Formula, Symmetry, Theory, Elastic tensor component C11 [GPa], Elastic tensor component C12 [GPa], Elastic tensor component C13 [GPa], Elastic tensor component C33 [GPa], Elastic tensor component C44 [GPa], Elastic tensor component C14 [GPa]
Au₄Mg₂YLa, "R3̄m, no. 166", r²SCAN, 121, 71.0, 65.7, 83.3, 29.7, -0.4